DFT results

Sn5PbS6 [C2/m, No. 12] by PET-OMAD-S (machine-learned potential) => bulk modulus 60 GPa
Cd5MgS3Te3 [P3m1, No. 156], at the lattice parameters of MgHg5S3Te3 by DFT (PBEsol) => bulk modulus 44 GPa